First-principles data

r2SCAN+rVV10 predicts that yttrium and niobium co-doped tetragonal-phase Hf0.5Zr0.5O2 (P42/nmc), at 12.5% and 12.5% of cation sites, respectively (fully relaxed Hf12Zr12Y4Nb4O64 supercell, one special quasi-random structure) (remark: not checked against measurements) has a shortest edge of the pseudocubic cell of 5.095 Å, a middle edge of the pseudocubic cell of 5.108 Å and a longest edge of the pseudocubic cell of 5.188 Å.

r2SCAN+rVV10 on rescaled r2SCAN geometries predicts that hydrogen in an interstitial position in molybdenum monophosphide [P-6m2] (lowest-energy site, H coordinated by 3 Mo, relative to gas-phase H2) (remark: not checked against measurements) has a solution energy (without zero-point energy) of 0.47 eV and a solution energy (with zero-point energy from r2SCAN) of 0.54 eV.

r²SCAN gives an O atom (bonded to 2 In and 1 Ga; 2.40 Å from the defect) at interstitial H (charge +1; as a hydroxyl; nearest metals In at 2.6 Å, In at 2.7 Å, In at 2.8 Å, Ga at 3.0 Å and In at 3.2 Å) in amorphous mixed oxide of indium, gallium and zinc in the atomic proportions 10:1:1 (remark: such values missed their lab check; a learned potential made the glass) a quadrupole coupling C_Q of ¹⁷O of 4.69 MHz and a field-gradient asymmetry η of 0.82.

ωB97X-D3(BJ) predicts that gaseous AlBr3(CO)⁺ (doublet, cation of: tribromo(carbonyl)aluminium) has a largest Br-Al-C angle of 105 degrees.

harmonic transition-state theory on RPBE//rev-vdW-DF2 predicts that the decomposition of surface-bound CHC(O)CH2O to surface-bound CHC(O)CHO and hydrogen adatom on Cu(111) has a log10 of the forward rate constant in s⁻¹ (200 °C) of 3.3, a log10 of the forward rate constant in s⁻¹ (300 °C) of 5.1, a log10 of the forward rate constant in s⁻¹ (400 °C) of 6.4 and a log10 of the backward rate constant in s⁻¹ (300 °C, per site at unit coverages) of 0.3.

HISS predicts that an O vacancy in amorphous In-Ga oxide (In:Ga = 1:1) (180-atom sample no. 4, Fermi level at the conduction band minimum, against ½O2) (remark: a learned potential made the glass; not checked against measurements) has a formation energy at the most stable site (charge 0) of 2.35 eV.

transition-state theory on RPBE//r2SCAN+rVV10 predicts that the reaction O-H* + O-MoO2Cl* → (O)2MoO2* + HCl (later ligand exchange; following O-H* + MoO2Cl2 → O-MoO2Cl* + HCl; the grafted Mo is bonded to one O and one OH of the surface) on a-InGaZnO4 with 6.9 OH/nm² (surface supercell of 1.16 nm²) (remark: r2SCAN+rVV10 missed its lab check on barriers; one patch of a glass that a learned potential made; the products lie above the transition state) has a log10 of the rate constant of crossing the barrier in s⁻¹ (100 °C) of 8.8, a log10 of the rate constant of crossing the barrier in s⁻¹ (200 °C) of 9.5, a log10 of the rate constant of crossing the barrier in s⁻¹ (300 °C) of 10.0 and a log10 of the rate constant of crossing the barrier in s⁻¹ (400 °C) of 10.4.

ωB97M-V/SMD//B3LYP-D4 predicts that the aqueous cleavage of the Ge-Si bond of GeH(SiH3)(OH)-SiH3 (a cluster model of SiGe) by OH⁻ (3 further explicit waters, etchant at 1 mol/L, associative path) (remark: this method missed its lab check; the change with temperature is unreliable; ωB97M-V's barriers for Ge and SiGe are far above those from measured etch rates) has a Gibbs energy barrier at 80 °C (largest rise from the reactants or any minimum reached first) of 94.5 kJ/mol and a log10 of the Eyring rate per bond in s⁻¹ (80 °C, 1 mol/L of etchant) of -1.1.